Computed values

formula; symmetry; case; theory; remark; result
C14 Laves phase KAg2; -; (10-10) surface plane, 14.9 Å film; r²SCAN+D3(BJ)-ATM; doubtful: it includes the strain energy of another functional's geometry; surface formation energy 0.47 J/m^2
β-Ti3Au; Pm-3n; Cr substituting for Ti (CrTi), 1 in 24; r2SCAN; -; "a 5.083 Å; ⟨d⟩ from the doped site to its 14 NNs 2.939 Å; relative variation of the volume per atom -0.067 %"
Ba1 Mg1 S2; Pmmn; -; r²SCAN+D4+SOC; -; hole effective mass (harmonic mean over directions) 0.630 m0
Ag1 Ba1 Ge2 Mg1; I-4m2; -; r2SCAN; -; E_form -0.48 eV atom⁻¹
H1 Se2 V1; R3m; 2D form, 5 layers; HSE06+D3(BJ); -; calculated lowest direct band-gap energy E_dir 2.400 eV
SnZrS3; Pnma; (010) surface, 3.7 Å film; LDA; -; CBM depth below vacuum 4.43 eV
Bi1 O2 Zr2; I4/mmm; (101) surface plane, 7.1 Å film; PBEsol; -; CBM depth below vacuum 2.43 eV
Ge1 Ir1 Mn1 Ru1; F-43m; (110) surface plane, 8.5 Å film; PBEsol+DMFT; -; "maximum PM-phase persistent d-shell moment 3.942 μB; largest equal-time local magnetic moment of any d shell 4.043 μB"
Nb3 W1; R-3m; neutral W-on-Nb antisite (WNb), 32-atom cell; LDA; -; density of states N(E) averaged over approximately EF ± 0.4 eV 1.105 states/eV per atom
Al1 Pt1 Th1; P31m; neutral Pt monovacancy (VPt) (9-fold site), 54-atom cell; HSE06; -; density of states N(E) averaged over approximately EF ± 0.4 eV 0.393 states/eV per atom
Al3 Ir1; P63/mmc; Cd substituting for Ir (CdIr), 25% Cd; LAK; doubtful: the cells may differ in a second way, such as a distortion that only some of them made, so their differences needn't come from the stated change; density of states N(E) averaged over approximately EF ± 0.4 eV 0.238 states/eV per atom
C1 Si6; R3m; neutral Si monovacancy (VSi) (site 10 of 12), 42-atom cell; r2SCAN; -; "mean outward displacement of first-shell atoms from the defect site -0.516 Å; greatest distance moved by any host atom 1.162 Å"
C3 Si2 Ta1; Cmc21; -; r²SCAN+SOC; -; E_form -0.08 eV atom⁻¹
La1 Nb1 O4; Cmc21; (110) surface plane, 7.6 Å film; r²SCAN+D3(BJ); -; surface formation energy 1.13 J/m^2
FeCoNi4; Pmm2; (110) surface, 6.0 Å film; SOGGA; doubtful; spin polarisation near the Fermi level -70.20 %
Ta3Co; Pm-3n; Ti substituting for Ta, 1 in 24; PBEsol; -; density of states N(E) averaged over approximately EF ± 0.4 eV 0.749 states/eV per atom